SiHN(CH3)2* → N(CH3)2* + SiH* over the Si-terminated (011) facet of IrSi (b < a < c)
functional: harmonic transition-state theory on RPBE//rev-vdW-DF2
log10 of the forward rate constant in s⁻¹ (200 °C): 7.8
log10 of the forward rate constant in s⁻¹ (300 °C): 8.9
log10 of the forward rate constant in s⁻¹ (400 °C): 9.6
log10 of the backward rate constant in s⁻¹ (300 °C, per site at unit coverages): 9.7

AlH(N(CH3)2)(a) → AlH(a) + N(CH3)2(a) on mixed Al/Rh-terminated RhAl (110)
functional: harmonic transition-state theory on optB88-vdW//rev-vdW-DF2
remark: the same calculation in rev-vdW-DF2 missed its lab check on barriers
log10 of the forward rate constant in s⁻¹ (200 °C): 1.9
log10 of the forward rate constant in s⁻¹ (300 °C): 3.5
log10 of the forward rate constant in s⁻¹ (400 °C): 4.7
log10 of the backward rate constant in s⁻¹ (300 °C, per site at unit coverages): 10.9

H atom transfer from adsorbed CH3CHC to the Si-terminated (112) surface of tetragonal MoSi2, leaving CH2CHC*
functional: harmonic transition-state theory on optB88-vdW//rev-vdW-DF2
remark: the same calculation in rev-vdW-DF2 missed its lab check on barriers; the surface itself rearranges
log10 of the forward rate constant in s⁻¹ (200 °C): 7.7
log10 of the forward rate constant in s⁻¹ (300 °C): 8.6
log10 of the forward rate constant in s⁻¹ (400 °C): 9.3

AlFI2* dissociation to AlI2* + F* on the IrAl(110) surface exposing both Al and Ir
functional: harmonic transition-state theory on rev-vdW-DF2
remark: this method missed its lab check on barriers; further bonds break past the saddle
log10 of the forward rate constant in s⁻¹ (200 °C): -3.5
log10 of the forward rate constant in s⁻¹ (300 °C): -0.7
log10 of the forward rate constant in s⁻¹ (400 °C): 1.2
log10 of the backward rate constant in s⁻¹ (300 °C, per site at unit coverages): 11.0
log10 of the reaction probability per collision from the gas (300 °C): 0.0

*SiBrI2 → *SiBrI + *I on C54-TiSi2(111) (Si-terminated)
functional: harmonic transition-state theory on optB88-vdW//rev-vdW-DF2
remark: the same calculation in rev-vdW-DF2 missed its lab check on barriers
log10 of the forward rate constant in s⁻¹ (200 °C): 11.6
log10 of the forward rate constant in s⁻¹ (300 °C): 11.7
log10 of the forward rate constant in s⁻¹ (400 °C): 11.8
log10 of the backward rate constant in s⁻¹ (300 °C, per site at unit coverages): 10.2

B-transfer step from adsorbed BBB to the Mo(321) surface, BBB* → B2* + B*
functional: harmonic transition-state theory on RPBE//rev-vdW-DF2
log10 of the forward rate constant in s⁻¹ (200 °C): 1.4
log10 of the forward rate constant in s⁻¹ (300 °C): 3.5
log10 of the forward rate constant in s⁻¹ (400 °C): 5.0
log10 of the backward rate constant in s⁻¹ (300 °C, per site at unit coverages): 7.7

reaction Ru(cymene)(chd)* + O* → Ru(cyclo[C(C(CH3)2)CHCHC(CH3)CHCH])(chd)* + OH* on Ru(0001), chd: 1,3-cyclohexadiene, cymene: p-cymene
functional: harmonic transition-state theory on r2SCAN+rVV10//rev-vdW-DF2
remark: the same calculation in rev-vdW-DF2 missed its lab check on barriers
log10 of the forward rate constant in s⁻¹ (200 °C, per site at unit coverages): -2.0
log10 of the forward rate constant in s⁻¹ (300 °C, per site at unit coverages): 0.6
log10 of the forward rate constant in s⁻¹ (400 °C, per site at unit coverages): 2.5

surface reaction Ta(N(CH3)2)5(ads) → Ta(N(CH3)2)4(ads) + N(CH3)2(ads) on TaSi2(10-12) with Si termination
functional: harmonic transition-state theory on optB88-vdW//rev-vdW-DF2
remark: the same calculation in rev-vdW-DF2 missed its lab check on barriers
log10 of the forward rate constant in s⁻¹ (200 °C): 4.2
log10 of the forward rate constant in s⁻¹ (300 °C): 5.3
log10 of the forward rate constant in s⁻¹ (400 °C): 6.0
log10 of the backward rate constant in s⁻¹ (300 °C, per site at unit coverages): -6.1
log10 of the reaction probability per collision from the gas (300 °C): -3.2

the reaction SiI2OH* → SiI2* + OH* on Si-terminated tetragonal WSi2(112)
functional: harmonic transition-state theory on rev-vdW-DF2
remark: this method missed its lab check on barriers; no saddle, as the path falls straight to the products
log10 of the forward rate constant in s⁻¹ (200 °C): 12.1
log10 of the forward rate constant in s⁻¹ (300 °C): 12.1
log10 of the forward rate constant in s⁻¹ (400 °C): 12.2

the reaction Ni(CO)4* → Ni(CO)3* + CO* on Ni/Si-terminated NiSi(010) (axes b < a < c)
functional: harmonic transition-state theory on RPBE//rev-vdW-DF2
remark: it probably has a faster way to split
log10 of the forward rate constant in s⁻¹ (200 °C): 10.7
log10 of the forward rate constant in s⁻¹ (300 °C): 11.1
log10 of the forward rate constant in s⁻¹ (400 °C): 11.3
log10 of the backward rate constant in s⁻¹ (300 °C, per site at unit coverages): 0.9
log10 of the reaction probability per collision from the gas (300 °C): -7.7

reaction Al(N(CH3)2)2(Me-amd)* → Al(N(CH3)2)2* + Me-amd* on Al-terminated RuAl(100), Me-amd: N,N'-dimethylacetamidinate
functional: harmonic transition-state theory on optB88-vdW//rev-vdW-DF2
remark: the same calculation in rev-vdW-DF2 missed its lab check on barriers; the saddle is mainly another motion than the bond's breaking
log10 of the forward rate constant in s⁻¹ (200 °C): 6.1
log10 of the forward rate constant in s⁻¹ (300 °C): 7.6
log10 of the forward rate constant in s⁻¹ (400 °C): 8.5
log10 of the backward rate constant in s⁻¹ (300 °C, per site at unit coverages): 3.8
log10 of the reaction probability per collision from the gas (300 °C): 0.0

the reaction CH3F* → CH3* + F* on Al-terminated Al3Ti(110)
functional: harmonic transition-state theory on rev-vdW-DF2
remark: this method missed its lab check on barriers
log10 of the forward rate constant in s⁻¹ (200 °C): 7.9
log10 of the forward rate constant in s⁻¹ (300 °C): 8.8
log10 of the forward rate constant in s⁻¹ (400 °C): 9.4
log10 of the backward rate constant in s⁻¹ (300 °C, per site at unit coverages): -7.7
log10 of the reaction probability per collision from the gas (300 °C): -3.8

SiF(a) → F(a) + Si(a) on the NiSi2(111) surface terminated by Si
functional: harmonic transition-state theory on rev-vdW-DF2
remark: this method missed its lab check on barriers
log10 of the forward rate constant in s⁻¹ (200 °C): 7.9
log10 of the forward rate constant in s⁻¹ (300 °C): 8.7
log10 of the forward rate constant in s⁻¹ (400 °C): 9.3
log10 of the backward rate constant in s⁻¹ (300 °C, per site at unit coverages): 3.6

dissociation of adsorbed O3 into adsorbed O2 and O on O-precovered Rh(111) (6.0 O atoms per nm²), 1.01 nm² cell
functional: harmonic transition-state theory on optB88-vdW//rev-vdW-DF2
remark: the same calculation in rev-vdW-DF2 missed its lab check on clean surfaces' barriers; an adsorbed state may be short-lived; it may split as it lands
log10 of the forward rate constant in s⁻¹ (200 °C): 12.8
log10 of the forward rate constant in s⁻¹ (300 °C): 12.8
log10 of the forward rate constant in s⁻¹ (400 °C): 12.8

dissociation of adsorbed SiF into adsorbed F and Si on the Co/Si-terminated CoSi(100) surface
functional: harmonic transition-state theory on r2SCAN+rVV10//rev-vdW-DF2
remark: the same calculation in rev-vdW-DF2 missed its lab check on barriers; the slab's lower magnetic state isn't used
log10 of the forward rate constant in s⁻¹ (200 °C): 2.1
log10 of the forward rate constant in s⁻¹ (300 °C): 4.0
log10 of the forward rate constant in s⁻¹ (400 °C): 5.3
log10 of the backward rate constant in s⁻¹ (300 °C, per site at unit coverages): 5.2

Cl-transfer step from adsorbed Al(CH3)3Cl to the Cu(111) surface, Al(CH3)3Cl* → Al(CH3)3* + Cl*
functional: harmonic transition-state theory on rev-vdW-DF2
remark: this method missed its lab check on barriers; only an estimate, as no saddle converged
log10 of the forward rate constant in s⁻¹ (200 °C): 10.8
log10 of the forward rate constant in s⁻¹ (300 °C): 11.1
log10 of the forward rate constant in s⁻¹ (400 °C): 11.4
log10 of the backward rate constant in s⁻¹ (300 °C, per site at unit coverages): 9.7

TiCl* → Ti* + Cl* step on the mixed N–Ti-terminated TiN(100) slab
functional: harmonic transition-state theory on optB88-vdW//rev-vdW-DF2
remark: the same calculation in rev-vdW-DF2 missed its lab check on barriers
log10 of the forward rate constant in s⁻¹ (200 °C): 0.7
log10 of the forward rate constant in s⁻¹ (300 °C): 2.8
log10 of the forward rate constant in s⁻¹ (400 °C): 4.3
log10 of the backward rate constant in s⁻¹ (300 °C, per site at unit coverages): 12.1

reaction HiPr-amd* → iPr-amd* + H* on Co/Si-terminated CoSi2(110), HiPr-amd: N,N'-diisopropylacetamidine, iPr-amd: N,N'-diisopropylacetamidinate
functional: harmonic transition-state theory on rev-vdW-DF2
remark: this method missed its lab check on barriers
log10 of the forward rate constant in s⁻¹ (200 °C): 6.8
log10 of the forward rate constant in s⁻¹ (300 °C): 8.0
log10 of the forward rate constant in s⁻¹ (400 °C): 8.9
log10 of the backward rate constant in s⁻¹ (300 °C, per site at unit coverages): 5.4
log10 of the reaction probability per collision from the gas (300 °C): 0.0

the reaction Zn(C2H5)* + H* → Zn* + C2H6* on Co(0001)
functional: harmonic transition-state theory on RPBE//rev-vdW-DF2
log10 of the forward rate constant in s⁻¹ (200 °C, per site at unit coverages): -5.2
log10 of the forward rate constant in s⁻¹ (300 °C, per site at unit coverages): -2.0
log10 of the forward rate constant in s⁻¹ (400 °C, per site at unit coverages): 0.2
log10 of the backward rate constant in s⁻¹ (300 °C, per site at unit coverages): -2.0

splitting of chemisorbed SiH2Cl into adsorbed SiHCl and a hydrogen adatom on Si-terminated Mo5Si3(110)
functional: harmonic transition-state theory on RPBE//rev-vdW-DF2
log10 of the forward rate constant in s⁻¹ (200 °C): 5.5
log10 of the forward rate constant in s⁻¹ (300 °C): 6.9
log10 of the forward rate constant in s⁻¹ (400 °C): 7.9
log10 of the backward rate constant in s⁻¹ (300 °C, per site at unit coverages): 6.0

reaction ZrBr4* → ZrBr3* + Br* on Si-terminated ZrSi2(021) (axes c < a < b)
functional: harmonic transition-state theory on optB88-vdW//rev-vdW-DF2
remark: the same calculation in rev-vdW-DF2 missed its lab check on barriers
log10 of the forward rate constant in s⁻¹ (200 °C): 9.5
log10 of the forward rate constant in s⁻¹ (300 °C): 10.1
log10 of the forward rate constant in s⁻¹ (400 °C): 10.4
log10 of the backward rate constant in s⁻¹ (300 °C, per site at unit coverages): 3.1
log10 of the reaction probability per collision from the gas (300 °C): 0.0

the reaction CHC(CF3)O* + O* → CC(CF3)O* + OH* on Ir(111)
functional: harmonic transition-state theory on rev-vdW-DF2
remark: this method missed its lab check on barriers
log10 of the forward rate constant in s⁻¹ (200 °C, per site at unit coverages): -1.2
log10 of the forward rate constant in s⁻¹ (300 °C, per site at unit coverages): 1.3
log10 of the forward rate constant in s⁻¹ (400 °C, per site at unit coverages): 3.1
log10 of the backward rate constant in s⁻¹ (300 °C, per site at unit coverages): 4.0

the reaction Al(C2H5)2(hfac)* → Al(C2H5)(hfac)* + C2H5* on Al-terminated θ-CuAl2(001), hfac: hexafluoroacetylacetonate
functional: harmonic transition-state theory on r2SCAN+rVV10//rev-vdW-DF2
remark: the same calculation in rev-vdW-DF2 missed its lab check on barriers; the barrier may be too low, as DFT didn't follow the whole path
log10 of the forward rate constant in s⁻¹ (200 °C): 7.8
log10 of the forward rate constant in s⁻¹ (300 °C): 8.7
log10 of the forward rate constant in s⁻¹ (400 °C): 9.3
log10 of the backward rate constant in s⁻¹ (300 °C, per site at unit coverages): 4.4
log10 of the reaction probability per collision from the gas (300 °C): 0.0

NH3* dissociation to NH2* + H* on the NiAl(110) surface exposing both Al and Ni
functional: harmonic transition-state theory on optB88-vdW//rev-vdW-DF2
remark: the same calculation in rev-vdW-DF2 missed its lab check on barriers
log10 of the forward rate constant in s⁻¹ (200 °C): 2.3
log10 of the forward rate constant in s⁻¹ (300 °C): 4.0
log10 of the forward rate constant in s⁻¹ (400 °C): 5.3
log10 of the backward rate constant in s⁻¹ (300 °C, per site at unit coverages): 4.9
log10 of the reaction probability per collision from the gas (300 °C): -4.0

the reaction AlFI2* → AlFI* + I* on Al-terminated γ-TiAl(110)
functional: harmonic transition-state theory on RPBE//rev-vdW-DF2
log10 of the forward rate constant in s⁻¹ (200 °C): 10.6
log10 of the forward rate constant in s⁻¹ (300 °C): 10.9
log10 of the forward rate constant in s⁻¹ (400 °C): 11.1
log10 of the backward rate constant in s⁻¹ (300 °C, per site at unit coverages): 11.5
log10 of the reaction probability per collision from the gas (300 °C): 0.0

elementary step SiClF2* → SiClF* + F* on the Ru/Si-terminated (110) surface of RuSi in the CsCl structure type
functional: harmonic transition-state theory on rev-vdW-DF2
remark: this method missed its lab check on barriers
log10 of the forward rate constant in s⁻¹ (200 °C): 0.2
log10 of the forward rate constant in s⁻¹ (300 °C): 2.3
log10 of the forward rate constant in s⁻¹ (400 °C): 3.9
log10 of the backward rate constant in s⁻¹ (300 °C, per site at unit coverages): 8.7

splitting of chemisorbed TaBr2 into adsorbed TaBr and a bromine adatom on Al-terminated Al3Ta(110)
functional: harmonic transition-state theory on r2SCAN+rVV10//rev-vdW-DF2
remark: the same calculation in rev-vdW-DF2 missed its lab check on barriers
log10 of the forward rate constant in s⁻¹ (200 °C): 4.5
log10 of the forward rate constant in s⁻¹ (300 °C): 5.9
log10 of the forward rate constant in s⁻¹ (400 °C): 6.8
log10 of the backward rate constant in s⁻¹ (300 °C, per site at unit coverages): 9.5

H-transfer step from adsorbed CH2 to the Pt(111) surface, CH2* → CH* + H*
functional: harmonic transition-state theory on rev-vdW-DF2
remark: this method missed its lab check on barriers
log10 of the forward rate constant in s⁻¹ (200 °C): 12.1
log10 of the forward rate constant in s⁻¹ (300 °C): 12.3
log10 of the forward rate constant in s⁻¹ (400 °C): 12.4
log10 of the backward rate constant in s⁻¹ (300 °C, per site at unit coverages): 5.8

*MoO(NH2)(OH) + *H → *MoO(NH2) + *H2O over Mo/N-terminated β-phase Mo2N(001)
functional: harmonic transition-state theory on RPBE//rev-vdW-DF2
remark: the saddle is only one stage's, and another may be higher; a much lower path may exist; DFT didn't follow the whole path
log10 of the forward rate constant in s⁻¹ (200 °C, per site at unit coverages): -4.1
log10 of the forward rate constant in s⁻¹ (300 °C, per site at unit coverages): -1.2
log10 of the forward rate constant in s⁻¹ (400 °C, per site at unit coverages): 0.9
log10 of the backward rate constant in s⁻¹ (300 °C, per site at unit coverages): 3.6